{"formula": "La2NiPt3Zn4 intermetallic", "sg": "No. 115", "xc": "DFT-r2SCAN", "EFG tensor eigenvalue Vzz for La [×10²¹ V/m²]": 2.97, "asymmetry parameter η of the La EFG tensor": 0.64, "size of the La NMR quadrupolar coupling CQ [MHz]": 14.8, "highest pure quadrupole resonance frequency of lanthanum [MHz]": 3.03, "EFG tensor eigenvalue Vzz for Ni [×10²¹ V/m²]": 0.97, "asymmetry parameter η of the Ni EFG tensor": 0.00}
{"formula": "Ca4Rh2Ag intermetallic", "sg": "No. 139", "xc": "DFT-r2SCAN", "EFG tensor eigenvalue Vzz for Ag [×10²¹ V/m²]": 5.80, "asymmetry parameter η of the Ag EFG tensor": 0.00}
{"formula": "BaAuGa2 intermetallic", "sg": "No. 166", "xc": "DFT-r2SCAN", "EFG tensor eigenvalue Vzz for Ba [×10²¹ V/m²]": -3.01, "asymmetry parameter η of the Ba EFG tensor": 0.00, "size of the Ba NMR quadrupolar coupling CQ [MHz]": 17.2, "highest pure quadrupole resonance frequency of barium [MHz]": 8.59, "EFG tensor eigenvalue Vzz for Ga [×10²¹ V/m²]": 1.99, "asymmetry parameter η of the Ga EFG tensor": 0.00}
{"formula": "V6WCo intermetallic", "sg": "No. 200", "xc": "DFT-r2SCAN", "EFG tensor eigenvalue Vzz for V [×10²¹ V/m²]": 3.63, "asymmetry parameter η of the V EFG tensor": 0.53, "size of the V NMR quadrupolar coupling CQ [MHz]": 4.57, "highest pure quadrupole resonance frequency of vanadium [MHz]": 0.950, "EFG tensor eigenvalue Vzz for W [×10²¹ V/m²]": 0.00, "EFG tensor eigenvalue Vzz for Co [×10²¹ V/m²]": 0.00}
{"formula": "CaAlSiO5H", "sg": "No. 19", "xc": "DFT-r2SCAN", "EFG tensor eigenvalue Vzz for Si [×10²¹ V/m²]": -2.06, "asymmetry parameter η of the Si EFG tensor": 0.99}
{"formula": "LaAgS2O8", "sg": "No. 2", "xc": "DFT-r2SCAN", "EFG tensor eigenvalue Vzz for Ag [×10²¹ V/m²]": 3.78, "asymmetry parameter η of the Ag EFG tensor": 0.41, "EFG tensor eigenvalue Vzz for La [×10²¹ V/m²]": -3.15, "asymmetry parameter η of the La EFG tensor": 0.42, "size of the La NMR quadrupolar coupling CQ [MHz]": 15.7, "highest pure quadrupole resonance frequency of lanthanum [MHz]": 3.30}
{"formula": "Sc3Zn3Al2", "sg": "Cmcm", "xc": "DFT-r2SCAN", "EFG tensor eigenvalue Vzz for Al [×10²¹ V/m²]": 1.44, "asymmetry parameter η of the Al EFG tensor": 0.67, "size of the Al NMR quadrupolar coupling CQ [MHz]": 5.10, "highest pure quadrupole resonance frequency of aluminum [MHz]": 1.43}
{"formula": "Sr2RuH6 (strontium ruthenium hydride)", "sg": "No. 225", "xc": "DFT-r2SCAN", "EFG tensor eigenvalue Vzz for Sr [×10²¹ V/m²]": 0.00, "EFG tensor eigenvalue Vzz for Ru [×10²¹ V/m²]": 0.00, "EFG tensor eigenvalue Vzz for H [×10²¹ V/m²]": 0.85, "asymmetry parameter η of the H EFG tensor": 0.00, "size of the H NMR quadrupolar coupling CQ [MHz]": 0.059, "highest pure quadrupole resonance frequency of hydrogen [MHz]": 0.044}
{"formula": "BaAg2SiTeS3", "sg": "Cm", "xc": "r2SCAN+rVV10", "EFG tensor eigenvalue Vzz for Ag [×10²¹ V/m²]": 9.86, "asymmetry parameter η of the Ag EFG tensor": 0.39, "EFG tensor eigenvalue Vzz for Ba [×10²¹ V/m²]": -2.78, "asymmetry parameter η of the Ba EFG tensor": 0.50, "size of the Ba NMR quadrupolar coupling CQ [MHz]": 15.9, "highest pure quadrupole resonance frequency of barium [MHz]": 8.26}
{"formula": "CsTlSnS3 (cesium thallium tin sulfide)", "sg": "No. 2", "xc": "r2SCAN+rVV10", "EFG tensor eigenvalue Vzz for Sn [×10²¹ V/m²]": 12.6, "asymmetry parameter η of the Sn EFG tensor": 0.77}
{"formula": "Ba2Ir2Ge2B", "sg": "C2/m", "xc": "DFT-r2SCAN", "EFG tensor eigenvalue Vzz for Ba [×10²¹ V/m²]": 6.57, "asymmetry parameter η of the Ba EFG tensor": 0.57, "size of the Ba NMR quadrupolar coupling CQ [MHz]": 37.5, "highest pure quadrupole resonance frequency of barium [MHz]": 19.7, "EFG tensor eigenvalue Vzz for Ge [×10²¹ V/m²]": 8.97, "asymmetry parameter η of the Ge EFG tensor": 0.29}
{"formula": "SrCa2Cl6 (strontium calcium chloride)", "sg": "No. 162", "xc": "r2SCAN+rVV10", "EFG tensor eigenvalue Vzz for Sr [×10²¹ V/m²]": 0.97, "asymmetry parameter η of the Sr EFG tensor": 0.00, "size of the Sr NMR quadrupolar coupling CQ [MHz]": 7.13, "highest pure quadrupole resonance frequency of strontium [MHz]": 1.19, "EFG tensor eigenvalue Vzz for Ca [×10²¹ V/m²]": 0.46, "asymmetry parameter η of the Ca EFG tensor": 0.00}
{"formula": "Sc2RuZn4 intermetallic", "sg": "No. 129", "xc": "DFT-r2SCAN", "EFG tensor eigenvalue Vzz for Ru [×10²¹ V/m²]": 19.0, "asymmetry parameter η of the Ru EFG tensor": 0.00, "size of the Ru NMR quadrupolar coupling CQ [MHz]": 211, "highest pure quadrupole resonance frequency of ruthenium [MHz]": 63.4, "EFG tensor eigenvalue Vzz for Zn [×10²¹ V/m²]": -4.30, "asymmetry parameter η of the Zn EFG tensor": 0.70}
{"formula": "KSb4O6I", "sg": "No. 191", "xc": "DFT-r2SCAN", "EFG tensor eigenvalue Vzz for K [×10²¹ V/m²]": 1.40, "asymmetry parameter η of the K EFG tensor": 0.00, "size of the K NMR quadrupolar coupling CQ [MHz]": 2.04, "highest pure quadrupole resonance frequency of potassium [MHz]": 1.02, "EFG tensor eigenvalue Vzz for Sb [×10²¹ V/m²]": -30.6, "asymmetry parameter η of the Sb EFG tensor": 0.00}
{"formula": "ThIrAl intermetallic", "sg": "No. 189", "xc": "DFT-r2SCAN", "EFG tensor eigenvalue Vzz for Th [×10²¹ V/m²]": 29.0, "asymmetry parameter η of the Th EFG tensor": 0.75, "size of the Th NMR quadrupolar coupling CQ [MHz]": 2183, "highest pure quadrupole resonance frequency of thorium [MHz]": 602, "EFG tensor eigenvalue Vzz for Al [×10²¹ V/m²]": -2.08, "asymmetry parameter η of the Al EFG tensor": 0.78}
{"formula": "Sc6PS3", "sg": "P21/m", "xc": "DFT-r2SCAN", "EFG tensor eigenvalue Vzz for P [×10²¹ V/m²]": 2.71, "asymmetry parameter η of the P EFG tensor": 0.90}
{"formula": "Sr2CaPd8Pt intermetallic", "sg": "No. 166", "xc": "DFT-r2SCAN", "EFG tensor eigenvalue Vzz for Sr [×10²¹ V/m²]": 1.08, "asymmetry parameter η of the Sr EFG tensor": 0.00, "size of the Sr NMR quadrupolar coupling CQ [MHz]": 7.97, "highest pure quadrupole resonance frequency of strontium [MHz]": 1.33, "EFG tensor eigenvalue Vzz for Ca [×10²¹ V/m²]": 3.01, "asymmetry parameter η of the Ca EFG tensor": 0.00}
{"formula": "RbNa2Cu3As2 (rubidium sodium copper arsenide)", "sg": "No. 166", "xc": "DFT-r2SCAN", "EFG tensor eigenvalue Vzz for As [×10²¹ V/m²]": 1.30, "asymmetry parameter η of the As EFG tensor": 0.00, "size of the As NMR quadrupolar coupling CQ [MHz]": 9.74, "highest pure quadrupole resonance frequency of arsenic [MHz]": 4.87}
{"formula": "Ta3Rh2Ir intermetallic", "sg": "No. 123", "xc": "DFT-r2SCAN", "EFG tensor eigenvalue Vzz for Rh [×10²¹ V/m²]": 2.14, "asymmetry parameter η of the Rh EFG tensor": 0.00}
{"formula": "La2FeRu3", "sg": "R-3m", "xc": "DFT-r2SCAN", "EFG tensor eigenvalue Vzz for La [×10²¹ V/m²]": 5.07, "asymmetry parameter η of the La EFG tensor": 0.00, "size of the La NMR quadrupolar coupling CQ [MHz]": 25.2, "highest pure quadrupole resonance frequency of lanthanum [MHz]": 5.41, "EFG tensor eigenvalue Vzz for Fe [×10²¹ V/m²]": -6.01, "asymmetry parameter η of the Fe EFG tensor": 0.00}
{"formula": "SnHgPo", "sg": "No. 129", "xc": "r2SCAN+rVV10", "EFG tensor eigenvalue Vzz for Sn [×10²¹ V/m²]": -7.96, "asymmetry parameter η of the Sn EFG tensor": 0.00, "EFG tensor eigenvalue Vzz for Po [×10²¹ V/m²]": -3.33, "asymmetry parameter η of the Po EFG tensor": 0.00}
{"formula": "Ca2Mg(BO3)2", "sg": "R-3m", "xc": "DFT-r2SCAN", "EFG tensor eigenvalue Vzz for O [×10²¹ V/m²]": -5.01, "asymmetry parameter η of the O EFG tensor": 0.74, "size of the O NMR quadrupolar coupling CQ [MHz]": 3.10, "highest pure quadrupole resonance frequency of oxygen [MHz]": 0.856}
{"formula": "CaY2SnN", "sg": "P4/mmm", "xc": "DFT-r2SCAN", "EFG tensor eigenvalue Vzz for Ca [×10²¹ V/m²]": -6.30, "asymmetry parameter η of the Ca EFG tensor": 0.00, "size of the Ca NMR quadrupolar coupling CQ [MHz]": 6.21, "highest pure quadrupole resonance frequency of calcium [MHz]": 1.33, "EFG tensor eigenvalue Vzz for Y [×10²¹ V/m²]": -18.7, "asymmetry parameter η of the Y EFG tensor": 0.17}
{"formula": "CsTl3Se2 (cesium thallium selenide)", "sg": "No. 12", "xc": "r2SCAN+rVV10", "EFG tensor eigenvalue Vzz for Cs [×10²¹ V/m²]": -3.18, "asymmetry parameter η of the Cs EFG tensor": 0.09, "size of the Cs NMR quadrupolar coupling CQ [MHz]": 0.264, "highest pure quadrupole resonance frequency of cesium [MHz]": 0.057}